Computed values

Crystal & Symmetry & Case & Theory & Remark & Result \\
\hline
D019 Fe3Ge & P63/mmc & (10-10) surface & r²SCAN & - & adsorption energy of O by r2SCAN -0.589 eV \\
Fe$_4$MnSiB$_2$(001) surface & No. 140 & - & r²SCAN & - & adsorption energy of O by r2SCAN -0.789 eV \\
RbTiSe2 & C2/c & (010) surface & r²SCAN & - & adsorption energy of O by r2SCAN -0.713 eV; adsorption energy of OOH by r2SCAN 2.48 eV; adsorption energy of O less that of OOH by r2SCAN -3.20 eV \\
GaFe(0001) surface & No. 191 & - & r²SCAN & - & adsorption energy of O by r2SCAN -0.929 eV \\
HfMo2 & Fd-3m & - & r²SCAN & −3.21 eV on another face & adsorption energy of O by r2SCAN -3.47 eV \\
HfZr2N & Cmc21 & (010) surface & r²SCAN & - & adsorption energy of O by r2SCAN -3.479 eV \\
half-Heusler titanium cobalt antimonide(110) surface & - & slab: large & r²SCAN & - & adsorption energy of O by r2SCAN -1.81 eV \\
MoYC$_2$(010) surface & No. 62 & slab: large & r²SCAN & - & adsorption energy of O by r2SCAN -1.82 eV \\
Pt$_2$Pd$_3$Sb(131) surface & No. 65 & - & r²SCAN & - & adsorption energy of O by r2SCAN 1.39 eV; adsorption energy of OOH by r2SCAN 3.74 eV; adsorption energy of O less that of OOH by r2SCAN -2.35 eV \\
Ti$_4$YN$_5$(001) surface & No. 87 & - & r²SCAN & - & adsorption energy of O by r2SCAN -1.072 eV \\
potassium hexaboride(100) surface & No. 221 & - & r²SCAN & - & adsorption energy of O by r2SCAN -1.796 eV \\
IrYGe$_2$(103) surface & No. 71 & slab: large & r²SCAN & - & adsorption energy of O by r2SCAN -1.556 eV \\
AlIrU(0001) surface & No. 189 & slab: large & r²SCAN & - & adsorption energy of O by r2SCAN -3.012 eV \\
ScNiSi & Pnma & (101) surface & r²SCAN & - & adsorption energy of O by r2SCAN -2.01 eV; adsorption energy of C by r2SCAN 1.70 eV; adsorption energy of C less that of O by r2SCAN 3.71 eV \\
Ni$_2$CoTi(111) surface & No. 123 & slab: large & r²SCAN & - & adsorption energy of O by r2SCAN -1.376 eV \\
Mo2Ga2C & P63/mmc & (0001) surface & r²SCAN & - & adsorption energy of O by r2SCAN -0.93 eV; adsorption energy of N by r2SCAN -0.89 eV; adsorption energy of N less that of O by r2SCAN 0.041 eV \\
Co$_7$Fe$_3$(010) surface & No. 12 & - & r²SCAN & - & adsorption energy of O by r2SCAN -0.806 eV \\
Mo$_2$Nb$_3$Ta$_4$ & No. 2 & - & r²SCAN & - & adsorption energy of O by r2SCAN -2.698 eV \\
ZnAg$_3$Ca$_4$(001) surface & No. 25 & - & r²SCAN & - & adsorption energy of O by r2SCAN -1.571 eV; adsorption energy of OOH by r2SCAN 1.34 eV; adsorption energy of O less that of OOH by r2SCAN -2.91 eV \\
Ga$_3$Fe$_2$Mn$_4$(11-20) surface & No. 164 & slab: large & r²SCAN & - & adsorption energy of O by r2SCAN -0.931 eV \\
xifengite (Fe$_5$Si$_3$) & - & (0001)-oriented surface & r²SCAN & - & adsorption energy of O by r2SCAN -0.67 eV; adsorption energy of N by r2SCAN -0.25 eV; adsorption energy of N less that of O by r2SCAN 0.419 eV \\
BeFe$_2$Si(100) surface & No. 139 & - & r²SCAN & - & adsorption energy of O by r2SCAN -1.338 eV \\
TiMoB & Cmcm & (010) surface, slab: large & r²SCAN & - & adsorption energy of O by r2SCAN -2.27 eV \\
AlGaCo$_2$(110) surface & No. 123 & - & r²SCAN & - & adsorption energy of O by r2SCAN -0.66 eV; adsorption energy of N by r2SCAN -0.30 eV; adsorption energy of N less that of O by r2SCAN 0.362 eV \\